Calculated properties

## Ru₅Rh₄Pt (space group Pm), neutral vacant Ru site (site 3 of 5), 40-atom host supercell
r2SCAN results
density of electronic states g(E) within roughly 0.4 eV on either side of the Fermi level: 1.150 states/eV per atom

## La2AsSe (space group P4/mmm), P substituting for Se, 1 in 8
r2SCAN results
density of electronic states g(E) within roughly 0.4 eV on either side of the Fermi level: 0.356 states/eV per atom

## Ca₂Sc₂Sb₂P (space group I4/mmm), neutral vacant Sc site, 35-atom host supercell
HSE06 results
density of electronic states g(E) within roughly 0.4 eV on either side of the Fermi level: 0.312 states/eV per atom

## La₂Pt₃InSi₄ (space group P-4m2), neutral Pt-on-Si antisite (site 2 of 3), 30-atom host supercell
HSE06 results
density of electronic states g(E) within roughly 0.4 eV on either side of the Fermi level: 0.261 states/eV per atom